{"compound": "InGe14Si3", "space_group": "P3", "system": "distant dopant pair", "method": "DFT (r2SCAN)", "d_min(In–In) [Å]": 4.680}
{"compound": "In2Si25C27", "space_group": "Imm2", "system": "middle dopant–dopant configuration", "method": "DFT (PBEsol)", "d_min(In–In) [Å]": 4.411}